tetragonal AgInS2(1 1 0) surface, 4.1 Å film; PBEsol+D3(BJ); electron affinity 4.2 eV
AgCeCuGe2 [No. 119]; PBE+D3; near-Fermi-level density of states (DOS, window half-width ≈ 0.2 eV) 0.239 states/eV per atom; spin polarization near EF -1.08 %; maximum local spin moment 1.027 μ_B
Se3TeW2 [No. 12], 2D form, 2 layers; rev-vdW-DF2 (remark: doubtful); me* 0.50 m0
rock-salt HfN [No. 225]; GGA-PBEsol; near-Fermi-level density of states (DOS, window half-width ≈ 0.4 eV) 0.288 states/eV per atom